DFT results

harmonic transition-state theory on RPBE//rev-vdW-DF2 predicts that SiHCl<sub>3</sub>* scission to SiHCl<sub>2</sub>* + Cl* on Si-terminated RhSi (011) (MnP structure type, axis convention b < a < c) precovered by 10.1 F nm⁻² (supercell area of 1.58 nm²) (remark: the surface itself rearranges; the layer rearranges into a lower form than its reference; the layer has a lower arrangement that the search missed; counts from the reactant's rearranged layer; the top may be too high, as its layer is in a higher form than the reactant's; may include a further rebuilding of the surface; the reactant is unbound in this method, so this means little) has a log10 of the forward rate constant in s⁻¹ (200 °C) of -16.5, a log10 of the forward rate constant in s⁻¹ (300 °C) of -11.5 and a log10 of the forward rate constant in s⁻¹ (400 °C) of -8.1.

r²SCAN + T-matrix and Boltzmann transport predicts that As<sub>O</sub> in alpha-gallium(III) oxide [R-3c] (orientationally averaged, +5 charge state, As displaced on relaxation into an interstitial–vacancy-like pair, without phonon–carrier scattering) (remark: this method missed its lab check on dopants that give free carriers; the defect's scattering is probably a little low; rough, as a distortion around the defect is nearly unstable) has a lattice thermal conductivity at 300 K (1e17 defects/cm³) of 16.3 W/(m K), a lattice thermal conductivity at 300 K (1e18 defects/cm³) of 16.1 W/(m K), a lattice thermal conductivity at 300 K (1e19 defects/cm³) of 14.5 W/(m K) and a lattice thermal conductivity at 300 K (1e20 defects/cm³) of 8.89 W/(m K).

PBE0-D3(BJ)//ωB97X-D3(BJ) gives the gas-phase dissociation RuH(hfac)(CO)2 → RuH(CO)2 + hfac (hfac: hexafluoroacetylacetonato) (remark: not checked against measurements) a bond dissociation energy at 0 K of 4.72 eV.

PBEsol on HSE06 geometries gives the F<sub>O</sub>–Zn<sub>Al</sub> complex in α-aluminum oxide [R-3c] (charge state +1, total spin 1/2, approximate point group C1) a net spin on all the Al atoms of -0.01 electrons, a net spin on all the F atoms of 0.00 electrons, a net spin on all the O atoms of 0.95 electrons and a net spin on all the Zn atoms of 0.06 electrons.

HSE06 on r²SCAN geometries gives a recoiling Se atom in WSe2 (2H polytype, bonded to 3 W, 168-atom cell at 0 K, at r2SCAN+rVV10's lattice, kicked about 3° off [11-20], 47° from pointing at a bonded neighbour, on a line that passes 0.2 Å from the Se atom 3.3 Å ahead, one trajectory after a recoil of 29.7 eV) (remark: not checked against measurements) a potential energy over the perfect crystal's (at the trajectory's highest frame) of 24.69 eV.

RPBE//rev-vdW-DF2 predicts that N<sub>2</sub>O* dissociation to NO* and N* on Ir(111) with 1.9 preadsorbed methylcyclopentadienyl groups per nm² (supercell area of 1.61 nm²) (remark: the barrier may be too high, as the path starts above the reactants' lowest state; the reactant is unbound in this method, so this means little) has an activation barrier from the adsorbed reactant of 0.45 eV.

r²SCAN+rVV10 predicts that Be-Si codoped zincblende GaN with 25% and 25% of the cations replaced, respectively (stress-free, Ga<sub>24</sub>Be<sub>12</sub>Si<sub>12</sub>N<sub>48</sub> SQS supercell, one configuration) has a mean Bader charge of Ga of 1.65 e, a mean Bader charge of Si of 3.15 e, a mean Bader charge of Be of 1.73 e and a mean Bader charge of N of -2.05 e.

r²SCAN with half a core hole predicts that an O atom (of a hydroxyl; neighbours Zn at 1.96 Å (which has 4 O), Zn at 2.01 Å (4 O), In at 2.28 Å (6 O); H at 0.981 Å; 0.98 Å from the defect) at interstitial H (charge +1; as a hydroxyl; nearest metals Zn at 2.5 Å, Zn at 2.5 Å, Ga at 2.5 Å, In at 2.7 Å and In at 3.2 Å) in In-Ga-Zn oxide (amorphous, 2:1:2 metal atomic ratio) (spectral broadening 1 eV, measured ZnO peak used as the energy calibration standard) (remark: not checked against measurements; a learned potential made the glass) has a peak cross-section of the O K-edge absorption (the only peak) of 1.52 Mb.